Calculated properties

At the DFT (r2SCAN) level, the (100) surface of Y3InO (space group Pm-3m) (remark: on the Y2O side of (100), with the saddle 0.33 eV below the gas) shows a r²SCAN barrier height Eb for dissociative chemisorption of gaseous NH3 of 0.00 eV. According to DFT (r2SCAN), a (001) slab of Fe5Co6Al (space group #71) has a surface formation energy of 2.56 J/m². According to r²SCAN, against HSE06's band edges, the O self-interstitial in Y3Ga5O12 (space group #230) has a donor ionization energy ΔED from the conduction band edge of 4.17 eV, an acceptor CTL w.r.t. VBM of 3.37 eV and a depth of the deepest CTL from the closest band edge of 1.98 eV. According to DFT (r2SCAN), η-MgZn2 (space group #194) has a magnetic moment per atom of 0.00 μB/atom. At the HSE06+D3 level, HgAu2SnTe2Se2 (space group #5) shows an E_f of -0.11 eV/atom. At the hybrid DFT (HSE06) level, Cu2ZrSe2S (space group #12) shows a theoretical bandgap energy of 1.19 eV. At the G0W0 from r²SCAN (with r²SCAN's spin-orbit coupling added) level, LiCaSb (space group Pnma) shows a minimum vertical band gap from one-shot GW with spin-orbit coupling of 1.57 eV and a theoretical direct QP gap minus fundamental QP gap (G_0W_0, SOC included) of 0.00 eV. According to r²SCAN+U, Cu8HgMn7O16 (space group P-1) has an E_f of -1.35 eV/atom. According to hybrid DFT (HSE06), mullite-type Bi2Fe4O9 has a magnetic moment per atom of 0.00 μB/atom. At the DFT (r2SCAN) level, a (201) slab of Hf2Nb2C3 (space group #12) shows a surface formation energy of 2.47 J/m². According to DFT (r2SCAN), a (041) slab of Hf3Co2Si3 (space group #63) has a surface formation energy of 2.22 J/m². At the the study of adsorption in HSE06 (starting from r²SCAN+rVV10's structures) level, a (010) slab of KSnO2 (space group #2) (remark: at this coverage) shows an Ead of H using HSE06 of 1.16 eV. According to DFT (r2SCAN), α-Y2TiO5 has an average volume per atom of 13.4 A^3/atom. At the r²SCAN+rVV10 level, GdSbI6 (space group #5) (remark: the magnetic order is undecided) shows a maximum atomic magnetic moment μ_max of 7.01 μB, a saturation magnetization of 0.24 T and a ferromagnetic stabilization energy relative to the lowest competing magnetic order of 0.0 meV per magnetic atom. At the hybrid DFT (HSE06) level, Rh2UO6 (space group #136) shows an average volume per atom of 11.6 A^3/atom. According to DFT (r2SCAN), a (110) slab of SrCo7Pd24 (space group #221) has a surface formation energy of 1.56 J/m². At the DFT (r2SCAN) level, a (201) slab of Sc4As3Se (space group #65) shows an E_vac − EF of 3.66 eV. At the hybrid DFT (HSE06) level, Ba2InO3Cl (space group #129) shows a theoretical direct gap Eg^dir of 4.09 eV and a theoretical band gap with SOC of 3.39 eV. At the DFT (r2SCAN) level, Ba2Pd3In5 (space group #72) shows an E_f of -0.63 eV/atom. According to DFT (r2SCAN), the (110) surface of Heusler Cu2ZrAl (space group Fm-3m) has an E_vac − EF of 4.38 eV. According to r²SCAN+rVV10, niningerite (MgS) has an E_f of -1.70 eV/atom. In experiments on it, the formation enthalpy is -82 kcal/mol. At the DFT (r2SCAN) level, a (114) slab of SrRuO4 (space group #88) (remark: perhaps lowered by a distortion) shows a surface formation energy of 0.52 J/m². At the hybrid DFT (HSE06) level, SrMg2As2 (space group #164) shows a theoretical direct gap Eg^dir of 2.38 eV and a theoretical band gap with SOC of 1.85 eV. At the hybrid DFT (HSE06) level, CaGd2BeO5 (space group #33) shows a theoretical bandgap energy of 5.76 eV.